Computed values

LiHfRhPb [F-43m, No. 216] / optB88-vdW / lowest ω_opt(Γ) (< 0 if imaginary): 121.4 1/cm
Cs2UO2Cl4 [C2/m, No. 12], +3% (010) biaxial strain / PBEsol / lowest ω_opt(Γ) (< 0 if imaginary): 23.88 1/cm / average electronic part of the relative permittivity: 2.904 / mean long-wavelength refractive index: 1.704; vs observed: unstrained Cs2UO2Cl4 (C2/m): refractive index = 1.695 (at 589 nm, greatest principal value)
Mn2Fe4PdNi5 [Pmm2, No. 25] / PET-OMat-S (machine-learned potential) / lowest ω_opt(Γ) (< 0 if imaginary): 44.04 1/cm
TlGaSSe [P63mc, No. 186] / MACE-MPA-0+D3(BJ) (machine-learned potential) / lowest ω_opt(Γ) (< 0 if imaginary): 13.59 1/cm
NbRh5 [Cmmm] / MACE-MPA-0 (machine-learned potential) / lowest ω_opt(Γ) (< 0 if imaginary): 117.5 1/cm
CsIO3 [R3m, No. 160], -2.4% (0001) biaxial strain / PET-OMat-S (machine-learned potential) / lowest ω_opt(Γ) (< 0 if imaginary): 64.47 1/cm
Zr3PtNiCuAl3 [P-6, No. 174] / PBEsol / lowest ω_opt(Γ) (< 0 if imaginary): 111.5 1/cm
Mn5Pb2Al [I4/mmm, No. 139] / r2SCAN (remark: doubtful) / lowest ω_opt(Γ) (< 0 if imaginary): -83.43 1/cm